Calculations on a regular Si atom (as a self-trapping site) near the interface of HfO2/SiO2 on Si(001) (2.5 Å into the amorphous SiO2 from interface 4, the lower (001) face of Si against SiO2, at a site bonded to 4 O) with HSE06 (remark: one site in one model; shallow levels aren't counted) yield a stable charge state throughout the Si band gap of 0.00 e.

Calculations on Be on Si's site next to Cl on C's site in 4H-SiC (space group P63mc) (4H polytype, charge 0, spin 1/2, on the hexagonal site of C and the quasi-cubic site of Si, about C1 symmetry, nucleus: Be with 3 C at 1.80 to 1.81 Å and 1 Cl at 2.23 Å, part of the defect, 3.89 Å from the atom with the most spin) with DD-PBE0 on HSE06 geometries yield an isotropic ⁹Be HFCC a_iso of -0.03 MHz, a dipolar hyperfine coupling constant T of ⁹Be (A∥ = a_iso + 2T) of -0.10 MHz, a beryllium-9 nuclear quadrupole coupling constant (NQCC) of 2.05 MHz and a net spin within the atom's Voronoi cell of 0.004 electrons.

With ωB97M-V/C-PCM//B3LYP-D4, we obtain for the aqueous reaction H2O2 + Si(OH)3(Si(GeH3)2(SiH3)) → H2O + Si(OH)3(OSi(GeH3)2(SiH3)) (undissociated molecules at 1 mol/L in pure water, no explicit solvent) (remark: checked against only a few measurements) a reaction Gibbs energy ΔrG at 25 °C of -510.7 kJ/mol.

Calculations on the aqueous cleavage of the Si-C bond of Si(OH)2F-CH2SiH3 (a cluster model of SiC or SiCO) by water (helped by NH3) (3 further explicit waters, etchant at 1 mol/L, associative path) with r²SCAN-D4/SMD//B3LYP-D4 (remark: this method missed its lab check) yield a free energy of activation ΔG_act (25 °C, max. rise from reactants or any prior minimum) of 116.1 kJ/mol and a log₁₀(k_TST/s⁻¹) per bond (25 °C, [etchant] = 1 M) of -7.5.

Calculations on polar orthorhombic (Pca21) ZrO2 with Al on 12.5% of the cation sites and compensating vacancies on 3.12% of the O sites, with the dopants filling adjacent cation planes in turn, normal to the polar phase's c axis (stress-free, Zr28Al4O62 cell) with LDA (remark: not checked against measurements; the polar phase is strongly distorted) yield an a of 5.181 Å, a lattice parameter b of 4.993 Å and a c lattice parameter of 4.998 Å.

Calculations on GaP (F-43m) with Si on 6.25% of the P sites (1.5×10²¹ cm⁻³) (periodic array of neutral dopants, at the undoped r2SCAN lattice, no spin-orbit coupling) with r2SCAN (remark: the same calculation in HSE06 missed its lab check) yield a rigid-band optical mass of the undoped host at the same hole density of 0.483 m0 and an unscreened plasma frequency ħω_p (rigid-band model of the undoped host, same hole density) of 2.10 eV.

Calculations on an ordered monolayer of the thiol C11H25NS (R-SH → RS* + ½ H2, R = 11-aminoundecyl) on bare (111)-oriented aluminum surface (4.84 molecules per nm², 1 per cell) with BEEF-vdW on rev-vdW-DF2 geometries (remark: not checked against measurements; a thicker slab binds a little more weakly) yield a grafting energy per molecule from the vapour onto the ungrafted surface (favourable when negative) of -1.65 eV.

Calculations on N-vacancy-assisted migration of N-site Pt in TiTaN2 (space group I4_1/amd, tetragonal) (an ordered alloy) with RPBE on r²SCAN geometries (remark: not checked against measurements; activation energies built on it missed their lab check) yield an energy barrier for migration parallel to [010] of 2.55 eV, an upper bound on the barrier to 3D long-range migration, Em of 2.63 eV and a highest saddle-point energy for solute jumps, relative to the most stable solute–vacancy pair of 1.84 eV.

With PBEsol on HSE06 geometries, we obtain for Sc on Zr's site in monoclinic ZrO2 (space group P21/c) (charge 0, spin 1/2, about C1 symmetry, nucleus: Sc with 7 O at 2.06 to 2.35 Å, part of the defect, 2.2 Å from the atom with the most spin) (remark: a lower, rearranged state exists) a net spin within the atom's Voronoi cell of -0.009 electrons.

With r²SCAN molecular dynamics, we obtain for one impact of a neutral 25 eV Ar atom on hydroxylated α-Al2O3(0001), with 15.3 bridging OH per nm² (incident along the normal, on a line that passes 1.44 Å from H 0.8 Å above the top and 0.95 Å from O at the top, slab at 0 K, depths below the host's highest atom, negative above it) (remark: the total energy wasn't well conserved; one trajectory, not a mean) a substrate kinetic energy Ek at 265.1 fs of 6.41 eV.

Calculations on interstitial C near the interface of Al2O3 on 4H-SiC(0001) (1.0 Å into the amorphous Al2O3 from interface 1, the Si face, (0001), of 4H-SiC against Al2O3, bonded to 1 O + 1 Si at charge +2, bonded to 1 Al + 1 H + 1 O + 1 Si at charge -2) with TASK (remark: one site in one model; shallow levels aren't counted; includes a wider rearrangement of the stack; the defect moves or rebonds away from this site) yield an equilibrium charge state for EF = E_VBM of 4H-SiC of 2 e and a q at EF = E_CBM (4H-SiC) of -2 e.

With r²SCAN ΔSCF on r²SCAN+rVV10 geometries, we obtain for a C atom (in C3H9Si; bonded to 3 H and Si; one of 3 alike) of the adsorbed product of the step O-H* + SiMe3(NMe2) → O-SiMe3* + HNMe2 on α-cristobalite SiO2(101) with 2.4 OSiMe3 and 2.4 OH per nm² (coverage 0.61 per nm²) (remark: not checked against measurements; one of several forms of this termination; the product may have lower forms) a ΔBE_initial(C 1s) vs. C bonded to 3 H and Si in SiMe3(NMe2)(g) of -0.08 eV.

With r2SCAN, we obtain for V_N–Hf_Al in AlN (in its lowest form at each charge) (remark: not checked against measurements) a lowest principal value of the force dipole tensor at defect charge q = 0 (positive when it dilates the crystal) of 3.9 eV, an intermediate principal elastic dipole component, charge 0 (sign convention: positive = expansive) of 7.2 eV and a highest principal component of the elastic dipole tensor, P_max (charge state 0, positive for expansion of the host) of 11.6 eV.

Calculations on the reaction Ru(PhEt)(chd)* → Ru(PhEt)* + chd* on Ru(10-11) (PhEt: ethylbenzene, chd: 1,3-cyclohexadiene) with harmonic transition-state theory on optB88-vdW//rev-vdW-DF2 (remark: the same calculation in rev-vdW-DF2 missed its lab check on barriers; only an estimate, as no saddle converged) yield a log10 of the reverse reaction rate per site in s⁻¹ at unit coverages and 300 °C of -32.2 and a log10 of the reaction probability per incident gas molecule at 300 °C of -6.9.

Calculations on an O atom (bonded to 1 In and 3 Zn; to 1 In and 2 Zn without the defect; 2.60 Å from the defect) at an O vacancy with one H 2.9 Å away (charge -1; as H on metal; the missing O was bonded to 1 Ga and 2 Zn; the metals nearest to the vacant site are Ga at 1.5 Å, Zn at 1.7 Å, Zn at 1.8 Å, Zn at 2.7 Å and Ga at 3.3 Å) in amorphous 1:3:6 indium-gallium-zinc oxide with r2SCAN (remark: such values missed their lab check; a learned potential made the glass; metals trap two of the electrons, and in HSE06 such forms are almost never as stable as charge +1) yield a NQCC C_Q for ¹⁷O of 2.30 MHz and an electric field gradient asymmetry parameter of 0.53.

With r2SCAN, we obtain for an O atom (bonded to 1 In and 2 Ga; 2.70 Å from the defect) at an O vacancy holding two H (charge +2; as one H on metal and a hydroxyl; the missing O was bonded to 3 Ga and 1 Zn; nearest metals Ga at 1.8 Å, Ga at 2.0 Å, Ga at 2.4 Å, Zn at 2.7 Å and Ga at 3.5 Å) in amorphous 1:4:1 indium-gallium-zinc oxide (remark: such values missed their lab check; a learned potential made the glass) a NQCC C_Q for ¹⁷O of 5.31 MHz and an electric field gradient asymmetry parameter of 0.25.

With RPBE, we obtain for diffusion of the interstitial F along the (211) twin boundary in C11b WSi2 (remark: not checked against measurements; some host atoms leave their sites in the lowest form) a barrier height for diffusive migration along [1-20] of 1.11 eV, a barrier height for diffusive migration along [21-5] of 1.11 eV, a lowest-direction migration energy relative to bulk of 0.84 eV and a migration barrier in the easiest direction minus the bulk's, plus the segregation energy of -2.18 eV.

With ωB97X-V, we obtain for the transition state of the gas-phase ligand metathesis of NiCl2 with SiH2Cl2 yielding NiHCl and SiHCl3 (triplet path, step 1 of 2) a Si–Cl separation for the bond created by the reaction of 2.28 Å and a Si–Cl Mayer BO (bond made in the reaction) of 0.73.

With binary-encounter-Bethe (BEB) theory on G0W0 levels//ωB97X-D3(BJ), we obtain for gaseous SnCl3(NCO) (name: trichloro(isocyanato)tin) (remark: not checked against measurements) a total electron ionization cross section at 100 eV of 16.7 Å², a total electron ionization cross section at 200 eV of 13.2 Å², a total electron ionization cross section at 500 eV of 7.71 Å² and a total electron ionization cross section at 1000 eV of 4.66 Å².

With LAK on r²SCAN geometries, we obtain for an O atom (of a hydroxyl; neighbours In at 2.04 Å (which has 6 O), In at 2.10 Å (6 O); H at 1.025 Å; 1.02 Å from the defect) at interstitial H (charge -1; as a hydroxyl; nearest metals Zn at 2.5 Å, In at 2.5 Å, In at 2.7 Å, In at 2.8 Å and In at 3.0 Å) in amorphous 4:1:1 indium-gallium-zinc oxide (remark: such values missed their lab check; a learned potential made the glass; metals trap two of the electrons, and in HSE06 such forms are almost never as stable as charge +1; includes a lasting rearrangement of the glass) a NQCC C_Q for ¹⁷O of 3.16 MHz and an electric field gradient asymmetry parameter of 0.83.

With r²SCAN+rVV10, we obtain for the Pt_Mo defect in 2H-MoSe2 a platinum Bader net charge at a total defect charge of +1 of -0.08 e, a platinum Bader net charge at a total defect charge of -1 of -0.07 e and a platinum Bader net charge at a total defect charge of -2 of -0.07 e.

Calculations on a (100)-oriented Pt3Ti surface (space group Pm-3m, cubic) (L12 structure, 15.7 Å slab, relaxed in the 1×1 cell, cut between atomic planes 1.96 Å apart, with Pt and Ti outermost on one side and Pt on the other, on the side cut with Pt and Ti outermost, for the Pt atom 1.96 Å below the outermost atom) with r2SCAN yield an out-of-plane displacement Δz from the bulk site (positive outward) of 0.00 Å, a displacement parallel to the surface from the ideal bulk site of 0.00 Å, a Bader effective charge Q of -0.55 e and a d_min(Pt-Pt) of 2.739 Å.

With r²SCAN-D4//ωB97X-D3(BJ), we obtain for gaseous Mo(C2Me2)(CO)5 (name: (2-butyne)pentacarbonylmolybdenum) (remark: not checked against measurements) an IE_v of 7.62 eV, an adiabatic ionisation energy of 7.35 eV, an adiabatic electron affinity (optimised anion fragmented but still loosely held together) of 1.12 eV and a vertical photodetachment energy of the anion (loosely associated fragments) of 1.92 eV.

With one-shot HSE06 on r²SCAN+rVV10 orbitals and geometries, we obtain for an unsupported 6-cation-layer slab model of the rutile (P42/mnm) TiO2 (110) surface (2×1 cell, bare, doped with 1 La for Ti and 1 interstitial H per 38 Å² cell, dopants in the outermost cation layer) (remark: not checked against measurements) a solution energy (taking up hexagonal La2O3 and H2O and giving off rutile TiO2) of -0.047 eV per La.